Computed values

Q: What does ωB97X-D3(BJ) give for the Pt(NH2)3F3 + NH3 → Pt(NH2)4F2 + HF protolysis transition state in the gas phase (via the spin-singlet route)?
A: The H···F separation in the nascent bond is 1.55 Å and the Mayer bond order of the forming H-F bond is 0.17.

Task: estimate the ωB97X-D3(BJ) result for the reactant complex of the gas-phase protolysis MoO2F2 + H2O2 → MoO2(OOH)F + HF (singlet).
Answer: hydrogen–fluorine distance for the bond that the reaction forms 2.35 Å and MBO(H–F) for the bond formed during the reaction 0.00

Q: What does ωB97X-D3(BJ) give for the Mo(OH)F5 + H2O → Mo(OH)2F4 + HF protolysis transition state in the gas phase (via the spin-singlet route)?
A: The H···F separation in the nascent bond is 1.09 Å and the Mayer bond order of the forming H-F bond is 0.56.

Q: What does ωB97X-D3(BJ) give for the pre-reaction complex of the gas-phase protolysis WO(NH2)F3 + NH3 → WO(NH2)2F2 + HF (multiplicity: singlet)?
A: The hydrogen–fluorine distance for the bond that the reaction forms is 2.46 Å and the MBO(H–F) for the bond formed during the reaction is 0.00.

Task: estimate the ωB97X-D3(BJ) result for the product complex of the gas-phase silylation InF3 + SiH2Cl2 → In(SiHCl2)F2 + HF (singlet).
Answer: hydrogen–fluorine distance for the bond that the reaction forms 1.00 Å and MBO(H–F) for the bond formed during the reaction 0.76

Task: estimate the ωB97X-D3(BJ) result for the gas-phase protolysis transition state [GaF3···CH3C(O)OH]‡ leading to Ga(CH3C(O)O)F2 + HF (via the spin-singlet route).
Answer: H···F separation in the nascent bond 0.96 Å and Mayer bond order of the forming H-F bond 0.87

Task: estimate the ωB97X-D3(BJ) result for the transition state of the gas-phase protolysis SiH2F2 + H2 → SiH3F + HF (singlet path).
Answer: H···F separation in the nascent bond 1.22 Å and Mayer bond order of the forming H-F bond 0.34

Q: What does ωB97X-D3(BJ) give for the RuF5 + HCOOH → Ru(HCOO)F4 + HF protolysis transition state in the gas phase (2S+1 = 4)?
A: The H···F separation in the nascent bond is 0.94 Å and the Mayer bond order of the forming H-F bond is 0.91.

Q: What does ωB97X-D3(BJ) give for the transition state of the gas-phase silylation SiF4 + SiH2Cl2 → SiHCl2SiF3 + HF (singlet path)?
A: The H···F separation in the nascent bond is 1.15 Å and the Mayer bond order of the forming H-F bond is 0.43.

Task: estimate the ωB97X-D3(BJ) result for the reactant complex of the gas-phase protolysis AlF2I + HI → AlFI2 + HF (singlet).
Answer: hydrogen–fluorine distance for the bond that the reaction forms 3.60 Å and MBO(H–F) for the bond formed during the reaction 0.00

Task: estimate the ωB97X-D3(BJ) result for the pre-reaction complex of the gas-phase protolysis MoF5 + CH3OH → Mo(CH3O)F4 + HF (multiplicity: doublet).
Answer: hydrogen–fluorine distance for the bond that the reaction forms 2.56 Å and MBO(H–F) for the bond formed during the reaction 0.00

Task: estimate the ωB97X-D3(BJ) result for the Rh(NH2)2F4 + NH3 → Rh(NH2)3F3 + HF protolysis transition state in the gas phase (2S+1 = 4).
Answer: H···F separation in the nascent bond 0.98 Å and Mayer bond order of the forming H-F bond 0.82